First-principles data

Task: estimate the RPBE//rev-vdW-DF2 result for Ta(CH3O)2(NH2)* + CH3O* formation from Ta(CH3O)3(NH2)* on the (10-11) plane of ε-TaN with a terminating N layer.
Answer: activation barrier from the adsorbed reactant 0.80 eV

Q: What does HSE06-D3(BJ)//r2SCAN+rVV10 give for the etch step (*N)2(*NH)SiH + HF(g) + H2O(g) → (*N)2(*NH)SiF + H2(g) + H2O(g) (HF replacing H, with H2O as the proton's relay) on (0001)-oriented β-Si3N4 covered by NH2 and NH species at respective areal densities of 6.0 and 6.0 per nm² (simulation cell of 1.50 nm²) (remark: not checked against measurements)?
A: The co-adsorption energy of both molecules before reaction (negative if bound) is -1.31 eV.

Q: What does r2SCAN ΔSCF on r2SCAN+rVV10 geometries give for an In atom (in CH3In; bonded to C, and to C and Si of the surface) of reacted InMe3 (split into CH3In (on C and Si), CH3 (on Si) and CH3 (on C)) on bare 4H-SiC(11-20) (coverage 0.93 per nm²) (remark: its lab check passed, but had no case like this; its calibration, in a metal, may not carry over; other products may be lower)?
A: The core-level In 3d5/2 binding energy (from the vacuum level of the adsorbate-free surface, calibrated to one measured line) is 449.50 eV.

Task: estimate the r2SCAN+rVV10 result for Ca-doped layered hexagonal Zn0.67Mg0.33O (16.7% of cation sites, layers held flat) (unstressed, disorder represented by a single Zn24Mg16Ca8O48 quasirandom cell).
Answer: volume per cation site 23.70 Å³ and c/a ratio 1.247

Q: What does HISS give for platinum replacing zinc (Pt_Zn) in ZnO (total magnetic moment 1 μB for q = +1 and 0 μB for q = 0) (remark: the spin is unsure; such values missed their lab check)?
A: The relaxation energy (charge +1, from the geometry of charge 0) is 1.20 eV, the Huang Rhys factor (charge +1, from the geometry of charge 0) is 33, the effective phonon energy (charge +1, along the +1/0 configuration coordinate) is 33 meV, the relaxation energy (charge 0, from the geometry of charge +1) is 1.18 eV, the Huang Rhys factor (charge 0, from the geometry of charge +1) is 45 and the effective phonon energy (charge 0, along the +1/0 configuration coordinate) is 23 meV.

Q: What does r2SCAN meta-GGA give for a Ga atom (with a share of the trapped electrons; neighbours O at 1.86, 1.88 and 2.03 Å; nearest metal Ga at 2.72 Å; 1.51 Å from the defect) at an O vacancy (charge 0; the missing O was bonded to 2 Ga and 1 Zn; nearest metals Ga at 1.5 Å, Ga at 1.7 Å, Zn at 2.6 Å, Zn at 3.2 Å and Ga at 3.6 Å) in amorphous gallium zinc oxide with an atomic Ga:Zn ratio of 2:1 (remark: a learned potential made the glass)?
A: The gain of s electrons in the atom's sphere (relative to the same atom without the defect) is 0.08.

Q: What does ωB97X-D3(BJ) give for gaseous Hf(PH2)F3?
A: The dipole moment is 0.46 D.

Q: What does HSE06 on r2SCAN geometries give for 3C-SiC (F-43m) with Ti on 3.12% of the Si sites (1.5×10²¹ cm⁻³) (periodic array of neutral dopants, at the undoped r2SCAN lattice, no spin-orbit coupling) (remark: this method missed its lab check)?
A: The theoretical change in the band gap on doping (between the host-like band edges) is 0.102 eV.

Task: estimate the r2SCAN ΔSCF on r2SCAN+rVV10 geometries result for a W atom (in F5W; bonded to 5 F, and to As of the surface) of the adsorbed product of the step WF6 → WF5* + F* on bare GaAs(110) surface (adsorbed at an areal density of 0.74/nm²) (remark: not checked against measurements; the product may have lower forms; less sure, as electrons probably drifted into a level that the hole pulls down; less sure for a transition metal in a compound).
Answer: core-level W 4f7/2 binding-energy shift (relative to W bonded to 6 F in gaseous WF6) -5.64 eV and final-state (screening) part of the W 4f7/2 shift (relative to W bonded to 6 F in gaseous WF6) -4.26 eV

Q: What does transition-state theory with Eckart tunneling on r2SCAN-D4//ωB97X-D3(BJ) give for the gas-phase protolysis SiF4 + (CH3)3CNH2 → SiF3NHC(CH3)3 + HF (remark: the same calculation in ωB97M-V missed its lab check on rates)?
A: The log10 of the rate constant in cm³ molecule⁻¹ s⁻¹ (100 °C, high-pressure limit) is -26.0, the log10 of the rate constant in cm³ molecule⁻¹ s⁻¹ (200 °C, high-pressure limit) is -23.6, the log10 of the rate constant in cm³ molecule⁻¹ s⁻¹ (300 °C, high-pressure limit) is -22.0 and the log10 of the rate constant in cm³ molecule⁻¹ s⁻¹ (400 °C, high-pressure limit) is -20.8.

Q: What does PBEsol on r2SCAN geometries give for Sb-for-Cu substitution in amorphous Cu50Zr50 (averaged over sites) (remark: not checked against measurements; a learned potential made the glass)?
A: The substitution energy (against bulk Sb and bulk Cu) is -0.80 eV.

Task: estimate the ωB97M-V/C-PCM//B3LYP-D4 result for HF-induced splitting of In(OH)2(H2O)-PH2 (InP model cluster) at its In–P bond under aqueous conditions (no explicit water beyond the model, etchant concentration 1 mol·L⁻¹, initial binding of the new group at the metal) (remark: this method missed its lab check; the metal has fewer neighbors than in many solids, so may react far more easily than its film; the metal may hold too few waters; ωB97M-V's barriers on metals are below measured ones).
Answer: log10 of the Eyring rate per bond in s⁻¹ (25 °C, 1 mol/L of etchant) -8.5

Q: What does harmonic transition-state theory on rev-vdW-DF2 give for the reaction Si3H8* + I* → SiH3SiH2SiH2* + HI* on Si-terminated NbSi2(10-12) precovered with 5.2 I per nm² (1.53 nm² cell) (remark: this method missed its lab check on clean surfaces' barriers; the layer rearranges into a higher form than its reference, and a lower one may exist; the barrier may be too high, as the path starts above the reactants' lowest state; the surface itself rearranges)?
A: The log10 of the backward rate constant in s⁻¹ (300 °C, per site at unit coverages) is 0.9.

Task: estimate the rev-vdW-DF2 result for the band of the N-C stretch of CH2 bonded to C and N (mixed with the rock of CH3 bonded to C; the higher in wavenumber of 2 such; one mode per cell) at the reacting site after the step Si-H* + Hf(NEt2)4 → Si-Hf(NEt2)3* + HNEt2 on dimerized Si(100) slab (2×1 reconstruction, one terminal H per dimer atom) (in-plane cell area of 1.2 nm²) (remark: not checked against measurements; the product may have lower forms).
Answer: infrared intensity (per cell, field normal to the surface) 0.1 km/mol

Q: What does HSE06 on r2SCAN geometries give for an H atom (neighbours Ga at 1.55 Å (which has 3 O); nearest O at 2.73 and 2.77 Å) at an O vacancy holding one H (charge +1; as H on metal; the missing O was bonded to 1 In and 2 Ga; nearest metals Ga at 1.6 Å, Ga at 2.8 Å, In at 2.8 Å, In at 2.9 Å and Zn at 3.2 Å) in amorphous mixed oxide of indium, gallium and zinc in the atomic proportions 1:2:1 (remark: such values missed their lab check, which had only other elements; a learned potential made the glass)?
A: The quadrupole coupling C_Q of ²H is 0.078 MHz and the field-gradient asymmetry η is 0.09.

Task: estimate the PBEsol on HSE06 geometries result for a tungsten–lanthanum defect pair (W_Hf–La_Zr) in ordered Hf0.5Zr0.5O2 (Pc, No. 7) (polar orthorhombic phase, Hf and Zr in alternate (001) planes, charge -3, spin 1, about C1 symmetry, nucleus: O with 1 Hf at 2.02 Å, 1 W at 2.10 Å and 1 La at 2.40 Å, 2.1 Å from the atom with the most spin) (remark: the sign means little, as η is near 1).
Answer: quadrupole coupling eQVzz/h of ¹⁷O -2.16 MHz

Task: estimate the rev-vdW-DF2 result for the elementary step AlClF* → AlCl* + F* on D0₂₃-type ZrAl3(110) with Al termination.
Answer: Al-F distance in the transition state (breaking bond) 3.36 Å, magnitude of the transition state's imaginary frequency (rigid slab) 67 cm-1, net Bader charge on the adsorbate in the transition state -1.13 e and zero-point correction to the forward barrier -0.02 eV

Q: What does optB88-vdW//rev-vdW-DF2 give for the H adatom on Cp-covered Rh(211) (1.7 Cp nm⁻²) (in-plane cell area 1.78 nm²) (remark: the same calculation in rev-vdW-DF2 missed its lab check on clean surfaces; the search may have missed a lower arrangement of the layer)?
A: The formation energy (against H2(g)) is -0.56 eV.

Task: estimate the detailed balance with unit sticking on rev-vdW-DF2 result for CH3N(CH3)CH2CHNCH3 adsorbate on NiAl(100), Al-terminated (remark: this method missed its lab check on binding energies).
Answer: log10 of the desorption rate constant in s⁻¹ (200 °C) -15.4, log10 of the desorption rate constant in s⁻¹ (300 °C) -9.2 and log10 of the desorption rate constant in s⁻¹ (400 °C) -4.8

Q: What does r2SCAN with HSE06 band edges give for selenium replacing oxygen (Se_O) in cubic Sc2O3 (Ia-3, No. 206) (dopant-favourable growth limit, (Δμ_Se, Δμ_O) = (0, -3.15) eV with respect to the elements) (remark: an unsure finite-size correction; not checked against measurements)?
A: The formation energy with Fermi level at valence band top (charge +6) is -5.44 eV, the formation energy with Fermi level at valence band top (charge +5) is -4.60 eV and the formation energy with Fermi level at valence band top (charge +4) is -4.23 eV.

Task: estimate the r2SCAN meta-GGA result for an ordered alloy with Y on 1 of 8 In sites in InP (F-43m, No. 216) (neutral In7YP8 supercell, space group F-43m, uniaxial tension along [111], all other stress components relaxed).
Answer: shortest In-P distance (among the unstrained crystal's neighbours, at the highest stress) 2.55 Å, longest In-P distance (among the unstrained crystal's neighbours, at the highest stress) 3.06 Å, shortest Y-P distance (among the unstrained crystal's neighbours, at the highest stress) 2.71 Å and longest Y-P distance (among the unstrained crystal's neighbours, at the highest stress) 2.87 Å

Q: What does HSE06 ΔSCF on r2SCAN+rVV10 geometries give for a W atom (in Cl5W; bonded to 5 Cl, and to O of the surface) of reacted WCl6 (split into Cl5W (on Hf and O) and Cl (on Hf)) on amorphous HfO2 with 6.7 OH groups/nm² (adsorbed at an areal density of 0.84/nm²) (remark: its lab check passed, but had no case like this; one small patch, and a learned potential made the glass; its calibration, in a metal, may not carry over; other products may be lower; less sure, as electrons probably drifted into a level that the hole pulls down; functionals disagree widely; less sure for a transition metal in a compound)?
A: The core-level W 4f7/2 binding energy (from the vacuum level of the adsorbate-free surface, calibrated to one measured line) is 41.19 eV.

Task: estimate the LC-ωPBE-D3(BJ)/SMD//B3LYP-D4 result for the aqueous cleavage of the Ge-O bond of Ge(GeH3)3-OH (a cluster model of germanium) by HF2⁻ (3 further explicit waters, etchant at 1 mol/L, associative path) (remark: this method missed its lab check).
Answer: Gibbs energy of the first intermediate relative to the separated reactants (adduct, 25 °C) 43.7 kJ/mol and Gibbs energy of the second intermediate relative to the separated reactants (adduct, 25 °C) 30.6 kJ/mol

Q: What does r2SCAN meta-GGA give for tetragonal (P42/nmc) Hf0.5Zr0.5O2 with Sr on 3.12% of the cation sites, compensating vacancies on 1.56% of the O sites and uncompensated vacancies on 1.56% of the O sites (stress-free, one quasi-random Zr16Hf15SrO62 cell) (remark: not checked against measurements; the tetragonal cell is distorted, and is tetragonal only on average)?
A: The shortest edge of the pseudocubic cell is 5.105 Å, the middle edge of the pseudocubic cell is 5.108 Å and the longest edge of the pseudocubic cell is 5.182 Å.

Q: What does LAK on r2SCAN geometries give for an O atom (bonded to 3 In and 1 Zn; 3.27 Å from the defect) at an O vacancy holding one H (charge +1; as H on metal; the missing O was bonded to 1 In and 2 Zn; nearest metals Zn at 1.8 Å, Zn at 1.9 Å, In at 2.4 Å, In at 3.4 Å and Zn at 3.5 Å) in amorphous indium zinc oxide with an atomic In:Zn ratio of 1:1 (remark: such values missed their lab check; a learned potential made the glass)?
A: The quadrupole coupling C_Q of ¹⁷O is 2.40 MHz.

Q: What does rev-vdW-DF2 give for Si3H8 adsorbed on Ru/Si-terminated CsCl-type RuSi(110) precovered with 7.2 Cl per nm² (0.97 nm² cell) (remark: this method missed its lab check on clean surfaces; the surface itself rearranges; the layer rearranges into a higher form than its reference, and a lower one may exist; it may split as it lands)?
A: The adsorption energy (negative if bound) is -2.20 eV.

Q: What does r2SCAN+rVV10 give for a short-circuited IrO2(101)/ZnO(0001)/IrO2(101) capacitor with a wurtzite film and O-terminated electrodes (8 cation planes thick, rutile IrO2 strained to fit the film, abrupt single-domain model, planes counted from the interface that the polarization points away from) (remark: not checked against measurements)?
A: The density of states at the Fermi level in cation plane 7 is 0.0067 per eV per cation and the density of states at the Fermi level in cation plane 8 is 0.058 per eV per cation.

Task: estimate the r2SCAN+rVV10 result for C on N's site beside a vacancy of N in free-standing monolayer h-BN (remark: not checked against measurements).
Answer: formation energy when neutral (from graphite and N2 gas) 10.21 eV

Task: estimate the G0W0@ωB97X-D3(BJ)//ωB97X-D3(BJ) result for gaseous MgH(NHMe) (name: hydrido(methylamido)magnesium).
Answer: binding energy of occupied level 1 (counted from the highest, with levels of like energy grouped) 8.2 eV

Task: estimate the HSE06 hybrid DFT result for N on O's site next to Si on Zr's site in monoclinic ZrO2 (P21/c) (charge +2, spin 1/2, on the O site with 3 Zr at a mean 2.09 Å, about C1 symmetry).
Answer: net spin on all the N atoms 0.74 electrons, net spin on all the O atoms 0.26 electrons, net spin on all the Si atoms 0.00 electrons and net spin on all the Zr atoms 0.00 electrons

Task: estimate the CCSD(T)//ωB97X-D3(BJ) result for the gas-phase dissociative electron attachment e⁻ + InCl2(NMe3) → InCl(NMe3)⁻ + Cl (remark: not checked against measurements).
Answer: thermochemical threshold energy at 0 K 2.25 eV

Q: What does optB86b-vdW on r2SCAN geometries give for chromium diffusion via vacancies in Ti2N (P42/mnm, No. 136) (substitutional on the Ti site, paired with V_Ti) (remark: not checked against measurements; activation energies built on it missed their lab check)?
A: The migration barrier (within the (001) plane) is 2.61 eV, the upper bound on the migration barrier (in all three dimensions) is 2.61 eV and the top of the highest hop in which the guest moves (above the lowest guest-vacancy pair) is 2.61 eV.